Crystal	Case	Functional	Remark	Quadrupole coupling C_Q of ⁶⁷Zn [MHz]	Field-gradient asymmetry η
amorphous InZnO_x (In/Zn = 1/5)	Zn atom (bonded to 4 O; 3.66 Å from the defect) at an O vacancy (charge 0; the missing O was bonded to 1 In and 3 Zn; nearest metals Zn at 1.6 Å, Zn at 2.1 Å, Zn at 2.3 Å, In at 2.6 Å and Zn at 3.3 Å)	r2SCAN meta-GGA	such values missed their lab check; a learned potential made the glass	16.6	0.50